DFT results

HSE06 with spin-orbit coupling gives Al4Sb3As in Pmn21 a calculated band-gap energy of 1.52 eV.